When vacancy-mediated Cd diffusion on the Be sublattice in wurtzite BeO (path: the lowest for long-range travel within one plane, charge -2) is calculated with HSE06 (remark: not checked against measurements), the activation energy for migration is 2.10 eV.

When the surface Pt vacancy on I4/mmm Pt2Si(110) with Si termination (lowest-energy termination, no surface reconstruction) is calculated with RPBE (remark: the same calculation in r2SCAN missed its lab check on pure metals' adatoms), the hopping barrier along [-110] is 0.78 eV and the Ea of diffusion ∥ [-110], formation energy included, stoichiometric crystal at 300 °C is 1.26 eV.

When Na diffusion via vacancies in Ni2Si (#62) (at a Ni lattice site with a paired Ni vacancy, cell axes ordered b < a < c) is calculated with r2SCAN (remark: not checked against measurements; activation energies built on it missed their lab check), the activation energy for migration in the [100] direction is 1.55 eV, the in-plane (001) migration barrier, upper bound is 1.78 eV, the upper bound on the 3D migration barrier is 1.94 eV and the energy of the highest solute–vacancy exchange transition state above the lowest-energy solute–vacancy pair is 1.16 eV.

When Hf diffusion via vacancies in Ti (#194) (substitutional on the Ti site, paired with V_Ti) is calculated with RPBE on r2SCAN geometries (remark: not checked against measurements; a structure wasn't relaxed in its final electronic state), the Em in the (001) plane is 0.55 eV, the upper bound on the 3D migration barrier is 0.59 eV, the energy of the highest solute–vacancy exchange transition state above the lowest-energy solute–vacancy pair is 0.39 eV and the vacancy–solute binding energy, positive for attraction is 0.09 eV.

When Nb migration by the interstitial mechanism in Ti2CN (I41/amd) (an ordered alloy) is calculated with RPBE on r2SCAN geometries (remark: not checked against measurements), the activation energy for migration in the [010] direction is 1.55 eV, the 3D migration barrier is 2.19 eV, the solution energy at the highest saddle point, relative to bulk Nb is 10.17 eV, the energy of the true interstitial relative to the lowest-energy configuration, in which it occupies a host site is 1.08 eV and the migration barrier for purely interstitial diffusion, without occupying a host lattice site is 1.11 eV.

We ran r2SCAN on Mo migration by the vacancy mechanism in TaB2 (P6/mmm) (on Ta's site, paired with a vacancy of Ta) (remark: not checked against measurements; the ideal crystal is unstable in this method; activation energies built on it missed their lab check) and found that its Em in the (001) plane is 5.61 eV, its upper bound on the 3D migration barrier is 8.19 eV and its energy of the highest solute–vacancy exchange transition state above the lowest-energy solute–vacancy pair is 4.79 eV.

We ran r2SCAN on Rh migration by the vacancy mechanism in OsAl (Pm-3m) (on Os's site, paired with a vacancy of Os) (remark: not checked against measurements; activation energies built on it missed their lab check) and found that its 3D migration barrier is 2.96 eV and its energy of the highest solute–vacancy exchange transition state above the lowest-energy solute–vacancy pair is 2.46 eV.

When diffusion of interstitial Na in Nb2N (#162) is calculated with PBEsol on r2SCAN geometries (remark: not checked against measurements), the Em in the (001) plane is 0.55 eV, the 3D migration barrier is 1.27 eV and the solution energy at the highest saddle point, relative to bulk Na is 8.34 eV.

When diffusion of interstitial Si in Ta2AlC (#194) is calculated with RPBE on r2SCAN geometries (remark: not checked against measurements), the Em in the (001) plane is 0.39 eV, the upper bound on the 3D migration barrier is 6.88 eV and the solution energy at the highest saddle point, relative to bulk Si is 2.29 eV.

We ran PBEsol on r2SCAN geometries on Mo migration by the vacancy mechanism in TiAl3 (I4/mmm) (starting from Mo on Al's site and a vacancy of Al, whose lowest pair has Mo moved to Ti's site) (remark: not checked against measurements; a lower, disordered structure isn't counted; an upper bound; activation energies built on it missed their lab check) and found that its Em in the (001) plane is 1.64 eV, its upper bound on the 3D migration barrier is 2.03 eV and its energy of the highest solute–vacancy exchange transition state above the lowest-energy solute–vacancy pair is 1.25 eV.

We ran RPBE on r2SCAN geometries on Ti diffusion via vacancies in Ni3Si (#221) (substitutional on the Ni site, paired with V_Ni) (remark: not checked against measurements; an upper bound; activation energies built on it missed their lab check) and found that its 3D migration barrier is 0.93 eV and its energy of the highest solute–vacancy exchange transition state above the lowest-energy solute–vacancy pair is 0.32 eV.

When diffusion of the pair of substitutional Mg and a vacancy on Al sites along the (112)[1-10] symmetric tilt grain boundary in θ-CuAl2 is calculated with RPBE (remark: not checked against measurements; the defect's lowest form includes an antisite, and might come apart; a lower path may exist), the migration barrier Em, [1-10] direction is 1.21 eV, the migration barrier Em, [11-1] direction is 1.21 eV, the migration barrier along the easiest direction, referenced to bulk is 0.26 eV and the migration barrier in the easiest direction minus the bulk's, plus the segregation energy is -0.51 eV.

We ran HSE06 on K migration by the interstitial mechanism in BN (F-43m) (path: the lowest for long-range travel, charge +1) (remark: not checked against measurements) and found that its activation energy for migration is 1.56 eV.

When Y diffusion via vacancies in ScAl (#221) (starting from Y_Al + V_Al, lowest-energy pair with Y moved to the Sc site) is calculated with RPBE on r2SCAN geometries (remark: not checked against measurements; the whole cell distorts, so it may depend on the cell's size; an upper bound; activation energies built on it missed their lab check), the 3D migration barrier is 2.82 eV and the energy of the highest solute–vacancy exchange transition state above the lowest-energy solute–vacancy pair is 1.84 eV.

When diffusion of interstitial Os in ZrSi2 (#63) (axis convention c < a < b) is calculated with optB86b-vdW on r2SCAN geometries (remark: not checked against measurements), the activation energy for migration in the [100] direction is 3.65 eV, the in-plane (010) migration barrier, upper bound is 3.69 eV, the upper bound on the 3D migration barrier is 5.92 eV and the solution energy at the highest saddle point, relative to bulk Os is 3.61 eV.

We ran RPBE on r2SCAN geometries on Ca migration by the vacancy mechanism in Mo3Si (Pm-3n) (on Mo's site, paired with a vacancy of Mo) (remark: not checked against measurements; activation energies built on it missed their lab check) and found that its activation energy for migration in the [010] direction is 4.02 eV, its upper bound on the 3D migration barrier is 4.21 eV and its energy of the highest solute–vacancy exchange transition state above the lowest-energy solute–vacancy pair is 4.02 eV.